Calculated properties

IrRh₃Zn₄ (P4/mmm) | DFT-r2SCAN | volume-normalized absorption cross section of a small nanosphere in water (400–700 nm): 21 μm²/μm³ | volume-normalized absorption cross section of a small nanosphere in water (700–1350 nm): 6.2 μm²/μm³
Al₂Ca₃Ge₃ (Pnma) | DFT-r2SCAN | bulk modulus B: 55 GPa
AgInS2 (Pmn21) | r²SCAN+rVV10 | number of electrons in occupied 4d states per Ag atom: 9.8 | occupied Ag 4d band center relative to the Fermi level: -3.62 eV | number of electrons in occupied 5s states per In atom: 1.0 | occupied In 5s band center relative to the Fermi level: -7.63 eV | number of electrons in occupied 5p states per In atom: 1.5 | number of electrons in occupied 3p states per S atom: 4.7
Br₁₂MnSc₇ (R3̄) | r²SCAN+rVV10 | shortest Mn–Sc bond length: 2.41 angstrom | shortest Sc–Br bond length: 2.68 angstrom
CaSb (P6̄2m) | r²SCAN+rVV10 | imaginary part of the interband dielectric function at 3 eV: 5.1 | imaginary part of the interband dielectric function at 5 eV: 10
CeK₃La₂S₆ (C2/m) | r²SCAN+rVV10 | electron DOS mass mde: 1.5 m_0 | effective density of states at the conduction band edge at 300 K: 4.6e+19 cm⁻³ | gap to the next-higher conduction band in the same spin channel: 0.04 eV | separation between the spin-up and spin-down conduction band minima: 0.05 eV | hole density-of-states effective mass: 19 m_0 | 300 K effective density of valence-band states NV: 2.1e+21 cm⁻³
AlH₃ (R3̄c) | DFT-r2SCAN | energy separation ΔE to the next valence band: 0.20 eV
LaPtAs (I41md) | DFT-r2SCAN | imaginary part of the interband dielectric function at 0.5 eV: 12 | imaginary part of the interband dielectric function at 0.75 eV: 9.1 | imaginary part of the interband dielectric function at 1 eV: 14 | imaginary part of the interband dielectric function at 1.25 eV: 20 | imaginary part of the interband dielectric function at 1.5 eV: 23 | imaginary part of the interband dielectric function at 2 eV: 13
Sc2PdGa2 (C2/m) | DFT-r2SCAN | imaginary part of the interband dielectric function at 0.5 eV: 67 | imaginary part of the interband dielectric function at 0.75 eV: 54 | imaginary part of the interband dielectric function at 1 eV: 40 | imaginary part of the interband dielectric function at 1.25 eV: 30 | imaginary part of the interband dielectric function at 1.5 eV: 21 | imaginary part of the interband dielectric function at 2 eV: 13
Ba₂Zn (I4/mmm) | r²SCAN+rVV10 | mean atomic volume: 42.4 Å^3/atom
B₄La₂PtRh₄ (Fmmm) | DFT-r2SCAN | B NQCC (absolute value): 0.471 MHz | highest-frequency B NQR line: 0.239 MHz
Pt2Ag5Au5 (C2/m) | DFT-r2SCAN | imaginary part of the interband dielectric function at 3 eV: 8.6 | imaginary part of the interband dielectric function at 5 eV: 4.7
Ga₂MgSc₂ (P4/mbm) | DFT-r2SCAN (remark: metallic, and in good metals electrons carry most of the heat) | electronic thermal conductivity κe at 300 K estimated using the Wiedemann-Franz law: 18 W/(m·K) | K/μ: 1.63 | longitudinal sound velocity vL: 5.69 km s⁻¹ | speed of sound (transverse waves): 3.31 km s⁻¹ | average sound velocity: 3.67 km s⁻¹ | characteristic Debye temperature Θ: 403 K | theoretical minimum κL: 0.93 W/(m·K)
AsPSe₃ (Ima2) | r²SCAN+rVV10 | energy above the convex hull: 177 meV atom⁻¹ | cohesive energy (E_coh): 2.87 eV atom⁻¹ | crystallographic density Dx: 2.95 g/cm³
In₂IrRh (Fm3̄m) | DFT-r2SCAN | mean atomic volume: 16.6 Å^3/atom
TbBi2O4I (P4/mmm) | DFT-HSE06 (remark: 4f levels left out) | calculated band gap Eg: 2.15 eV